| compound | space group | method | result |
|---|---|---|---|
| Ca2YPt | P4mm | DFT (r2SCAN) | average partial charge on calcium by Bader partitioning 1.06 e; average partial charge on yttrium by Bader partitioning 0.24 e; average partial charge on platinum by Bader partitioning -2.35 e |
| Sr2Au6Ga3 | R-3c | DFT (r2SCAN) | average partial charge on strontium by Bader partitioning 1.47 e; average partial charge on gold by Bader partitioning -0.72 e; average partial charge on gallium by Bader partitioning 0.47 e |
| Y4AgTeSe2 | P2/m | r²SCAN+rVV10 | average partial charge on silver by Bader partitioning -1.86 e; average partial charge on yttrium by Bader partitioning 1.67 e; average partial charge on tellurium by Bader partitioning -1.57 e; average partial charge on selenium by Bader partitioning -1.63 e |
| CaCuZn3 | Cmcm | DFT (r2SCAN) | average partial charge on calcium by Bader partitioning 1.41 e; average partial charge on copper by Bader partitioning -0.64 e; average partial charge on zinc by Bader partitioning -0.25 e |
| rhombohedral Ni3Se2 | R32 | DFT (r2SCAN) | average partial charge on nickel by Bader partitioning 0.28 e; average partial charge on selenium by Bader partitioning -0.42 e |
| Ba4CaLa3Te8 | R-3m | r²SCAN+rVV10 | average partial charge on barium by Bader partitioning 1.31 e; average partial charge on calcium by Bader partitioning 1.47 e; average partial charge on lanthanum by Bader partitioning 1.62 e; average partial charge on tellurium by Bader partitioning -1.44 e |
| C8H8N6O12 | P-1 | r²SCAN+rVV10 | average partial charge on carbon by Bader partitioning 0.84 e; average partial charge on hydrogen by Bader partitioning 0.11 e; average partial charge on oxygen by Bader partitioning -0.67 e; average partial charge on nitrogen by Bader partitioning 0.08 e |
| La2Pd4SnP3 | P-4m2 | DFT (r2SCAN) | average partial charge on lanthanum by Bader partitioning 1.63 e; average partial charge on palladium by Bader partitioning -0.46 e; average partial charge on tin by Bader partitioning 0.45 e; average partial charge on phosphorus by Bader partitioning -0.63 e |